DFT results

Task: estimate the r2SCAN result for a Mg–Si defect pair (Mg_Ga–Si_Ga) in wurtzite GaN (charge 0, C1 symmetry, local vibrational mode: the 3rd highest of 9, mainly a stretch of N-Si) (remark: may lie within the host's longitudinal optical band).
Answer: vibrational frequency in the harmonic approximation 768 cm⁻¹, harmonic vibrational frequency with silicon-30 substituted for the defect's silicon-28 atom 763 cm⁻¹ and ν̃_harm (¹⁴N → ¹⁵N at an N 1.79 Å from the defect Si) 754 cm⁻¹

Task: estimate the PBEsol result for the band of the O-H stretch of hydrogen-bonded OH bonded to Si (the 2nd highest in wavenumber of 3 such; one mode per cell) at the reacting site after the step O-H* + SiMe3(OMe) → O-SiMe2(OMe)* + CH4 on amorphous SiO2 slab bearing 4.1 OH per square nanometer of surface (lateral cell size 1.5 nm²) (remark: such values missed their lab check in r2SCAN+rVV10; one small patch, and a learned potential made the glass; the product may have lower forms).
Answer: vibrational frequency in the harmonic approximation 3050 cm⁻¹

Q: What does r2SCAN+rVV10 give for a loss peak (mostly the Si-H stretch of SiH bonded to two Si and Sn) in the infrared difference spectrum (after less before, reacting groups only, field normal to the surface, 20 cm-1 line width) of the step H* + H* → H2(g) (at neighbouring atoms of two dimers in one row (Si-H and Sn-H)) on H-covered Si(001)-2×1 (2.4 nm² cell) (remark: the product may have lower forms)?
A: The vibrational frequency in the harmonic approximation is 2157 cm⁻¹.

Task: estimate the PBEsol at r2SCAN's lattice result for a F–H defect pair (F_O–H_i) in ZrSiO4 (I4_1/amd, no. 141) (charge 0, C1 symmetry, local vibrational mode: the 2nd highest of 4, a bend or wag of H across its bond to Si).
Answer: vibrational frequency in the harmonic approximation 1293 cm⁻¹

Task: estimate the RPBE at r2SCAN's lattice result for C on O's site next to Y on Hf's site in HfO2 (Pca21) (charge 0, at a 4-fold site of O, C1 symmetry, local vibrational mode: the only one, mainly a stretch of O-C) (remark: its lab check passed, but had no case like this).
Answer: vibrational frequency in the harmonic approximation 883 cm⁻¹

Q: What does rev-vdW-DF2 give for the band of the antisymmetric C-H stretch of CH3 bonded to Sn (4 modes per cell) at the reacting site after the step O-SnMe3* + H2O → O-SnMe2(OH)* + CH4 (earlier: SnMe4 binds at O-H and loses Me as CH4) on amorphous InGaZnO4 with 6.9 OH per nm² (1.2 nm² cell) (remark: such values missed their lab check in r2SCAN+rVV10; one small patch, and a learned potential made the glass; the product may have lower forms)?
A: The harmonic vibrational frequency (intensity-weighted average) is 3056 cm⁻¹.

Task: estimate the rev-vdW-DF2 result for the band of the bend of CH bonded to two C and Ru (the 6th highest in wavenumber of 6 such; 3 modes per cell) at the reacting site after the step RuCp2 → Ru(C5H5)* + C5H5* on Ir(111) (clean) (lateral cell size 1.0 nm²) (remark: such values missed their lab check in r2SCAN+rVV10; the product may have lower forms).
Answer: harmonic vibrational frequency (intensity-weighted average) 777 cm⁻¹

Q: What does rev-vdW-DF2 give for the band of the wag of SiH2 bonded to C and Si (mixed with the rock of CH3 bonded to Si; Si-C stretch of CH3 bonded to Si; one mode per cell) at the reacting site after the step SiH3CH3(g) → SiH2CH3* + H* (at the two atoms of one dimer (bare Si and bare Si)) on clean Si0.25Ge0.75(001)-(2×1) surface (lateral cell size 2.5 nm²) (remark: the product may have lower forms)?
A: The vibrational frequency in the harmonic approximation is 649 cm⁻¹.

Q: What does r2SCAN+rVV10 give for the band of the symmetric Mo-O stretch of O bonded to three Mo (one mode per cell) at the reacting site after the step OH* → O* + H* (earlier: OH is adsorbed alone) on Mo(110) (clean) (lateral cell size 1.1 nm²) (remark: such values missed their lab check in r2SCAN+rVV10; the product may have lower forms)?
A: The vibrational frequency in the harmonic approximation is 541 cm⁻¹ and the vibrational wavenumber in the harmonic approximation with hydrogen exchanged for deuterium is 541 cm⁻¹.

Q: What does PBEsol give for the band of the antisymmetric Si-C stretch of CH3 bonded to Si (mixed with the rock of CH3 bonded to Si; 2 modes per cell) at the reacting site after the step O-H* + SiMe3(NMe2) → O-SiMe3* + HNMe2 on Si0.5Ge0.5(100), dimers OH-terminated on Si and H-terminated on Ge, alternating sides along the row (lateral cell size 1.2 nm²) (remark: one random arrangement of the alloy; the product may have lower forms)?
A: The harmonic vibrational frequency (intensity-weighted average) is 680 cm⁻¹.

Q: What does r2SCAN+rVV10 give for the band of the bend of GeH bonded to three Ge (8 modes per cell) at the reacting site after the step S-H* + HfCl4 → S-HfCl3* + HCl on Ge(100)-2×1 saturated with one SH and one H per dimer (SH groups aligned on one side of the row) (lateral cell size 1.3 nm²) (remark: the product may have lower forms)?
A: The harmonic vibrational frequency (intensity-weighted average) is 556 cm⁻¹ and the vibrational wavenumber in the harmonic approximation with hydrogen exchanged for deuterium is 396 cm⁻¹.

Q: What does rev-vdW-DF2 give for the band of the rock of NH2 bonded to Si (mixed with the antisymmetric Si-N stretch of NH bonded to two Si; 2 modes per cell) at the reacting site before the step N-H* + SiH3(NiPr2) → N-SiH3* + HNiPr2 on (0001)-oriented β-Si3N4 with 6.0 NH2 and 6.0 NH surface species per nm² (lateral cell size 1.5 nm²) (remark: such values missed their lab check in r2SCAN+rVV10; less sure, as it couples to atoms that were held)?
A: The harmonic vibrational frequency (intensity-weighted average) is 872 cm⁻¹.

Q: What does r2SCAN+rVV10 give for the band of the S-C stretch of CH2 bonded to C and S (one mode per cell) at the reacting site after the step EtSH → SEt* + H* (EtSH dissociates at a bond to H) on Ru(0001) (clean) (lateral cell size 1.0 nm²) (remark: such values missed their lab check in r2SCAN+rVV10; the product may have lower forms)?
A: The vibrational frequency in the harmonic approximation is 632 cm⁻¹ and the vibrational wavenumber in the harmonic approximation with hydrogen exchanged for deuterium is 601 cm⁻¹.

Task: estimate the PBEsol at r2SCAN's lattice result for a Ca–Si defect pair (Ca_Y–Si_Y) in cubic Y2O3 (charge +1, C1 symmetry, local vibrational mode: the 2nd highest of 4, mainly a stretch of O-Si) (remark: its lab check passed, but had no case like this).
Answer: vibrational frequency in the harmonic approximation 736 cm⁻¹

Task: estimate the HSE06 at r2SCAN's lattice result for Be on Ga's site next to N on As's site in zinc-blende GaAs (F-43m) (charge -1, C3v symmetry, local vibrational mode: the highest of 4, shared by the defect's N and Be).
Answer: harmonic wavenumber for a supercell of 64 lattice sites with single-k-point sampling 551 cm⁻¹

Q: What does r2SCAN give for Be on In's site next to S on P's site in zinc-blende InP (F-43m) (charge 0, C3v symmetry, local vibrational mode: the 4th highest of 6, in a phonon gap) (remark: its lab check passed, but had no case like this)?
A: The vibrational frequency in the harmonic approximation is 239 cm⁻¹.

Task: estimate the r2SCAN+rVV10 result for the band of the Al-O stretch of O bonded to two Al and Hf (one mode per cell) at the reacting site after the step HfCl4 → HfCl3* + Cl* on clean (0001) face of α-phase Al2O3 (lateral cell size 1.4 nm²) (remark: such values missed their lab check in r2SCAN+rVV10; other bonds also changed, which the equation doesn't show; the product may have lower forms; less sure, as it couples to atoms that were held).
Answer: vibrational frequency in the harmonic approximation 738 cm⁻¹

Q: What does r2SCAN give for a C–vacancy defect pair (C_S–V_S) in tungstenite (WS2) (P6_3/mmc, no. 194) (2H polytype, at the measured lattice, charge -1, Cs but nearly C3v symmetry, local vibrational mode: the highest of 3)?
A: The vibrational frequency in the harmonic approximation is 776 cm⁻¹ and the harmonic vibrational wavenumber after ¹²C → ¹³C isotopic substitution of the defect's C is 747 cm⁻¹.

Q: What does PBEsol give for a Be–H defect pair (Be_B–H_i) in hexagonal BN (at the measured lattice, charge 0, Cs symmetry, local vibrational mode: the only one, mainly a stretch of N-H)?
A: The vibrational frequency in the harmonic approximation is 3160 cm⁻¹.